compound & space group & case & theory & remark & result \\
\hline
orthorhombic Ru-Cu-Al compound Ru$_{2}$CuAl$_{3}$ & Cmmm, #65 & (010)-oriented surface, 12.5 Å thick layer & vdW-DF-cx & doubtful: it includes the strain energy of another functional's geometry & γ$_{surf}$ 2.43 J/m2 \\
orthorhombic lead oxide (PbO$_{2}$) & Pnma, #62 & Nb dopant on a Pb site, doped with 25% niobium & PBEsol & - & DOS within ~0.4 eV of E$_{F}$ 0.185 states/eV per atom \\
cubic Zr-Pt-Pd-In compound ZrPtPdIn & F-43m, #216 & (110)-oriented surface, 9.3 Å thick layer & HSE06 & - & theoretical VBM–CBM gap 0.00 eV \\
monoclinic Fe-Co-Ni compound Fe$_{4}$Co$_{3}$Ni$_{3}$ & Pm, #6 & neutral Fe monovacancy (next to 2 Co, 6 Fe and 4 Ni), 40-atom cell, μ$_{i}$ = μ$_{i}$(pure element) & PBEsol & doubtful & formation energy E$_{f}$ 1.98 eV \\
tetragonal Sr$_{2}$Ca$_{2}$SbBiO & I4mm, #107 & As dopant on a Bi site, on 1 of 5 sublattice sites & HSE06 & - & theoretical largest E$_{g}$ near the Fermi energy 1.410 eV; theoretical energy gap between occupied and unoccupied states 1.410 eV \\
trigonal Rh-Pd compound Rh$_{2}$Pd & P-3m1, #164 & (0001)-oriented surface, 19.8 Å thick layer & WC & - & workfunction 5.42 eV \\
orthorhombic yttrium silver selenide (Y$_{2}$AgSe) & Cmcm, #63 & (110)-oriented surface, 3.9 Å thick layer & HSE06 & - & DOS within ~0.2 eV of E$_{F}$ 0.947 states/eV per atom \\
In4AsSb3 & I-42m & neutral Sb-on-As antisite, 32-atom cell, from the pure elements & PBEsol & - & formation energy E$_{f}$ 0.25 eV \\
monoclinic Ca-Pt compound Ca$_{5}$Pt$_{2}$ & C2/c, #15 & (001)-oriented surface, 11.2 Å thick layer & AM05 & - & DOS within ~0.2 eV of E$_{F}$ 0.437 states/eV per atom \\
triclinic AuSb$_{2}$S$_{2}$ & P-1, #2 & Cd dopant on an Au site, on 1 of 6 sublattice sites & BEEF-vdW & - & DOS within ~0.4 eV of E$_{F}$ 0.252 states/eV per atom \\
MgHg2Zn2Se5 & I-4m2 & In substituting for Zn, 1 in 10 & HSE06 & - & theoretical largest E$_{g}$ near the Fermi energy 1.173 eV; theoretical energy gap between occupied and unoccupied states 0.000 eV \\
CsCo2S2 & I4/mmm & (101) surface, 7.1 Å film & r²SCAN & - & theoretical VBM–CBM gap 0.26 eV \\
Co2PtNi8 & C2/m & (100) surface, 18.4 Å film & EAM (force field) & - & γ$_{surf}$ 2.23 J/m2 \\
HfWSi & Pnma & Co substituting for Si, 1 in 8 & LDA & - & DOS within ~0.4 eV of E$_{F}$ 0.485 states/eV per atom \\
PuNi2Si2 & I4/mmm & neutral Pu-on-Ni antisite, 40-atom cell, from the pure elements & PBEsol & - & formation energy E$_{f}$ 2.12 eV \\
Ti$_{5}$Al$_{2}$C$_{3}$ MAX phase & - & Mg dopant on an Al site, on 1 of 8 sublattice sites & r²SCAN & - & DOS within ~0.4 eV of E$_{F}$ 0.358 states/eV per atom \\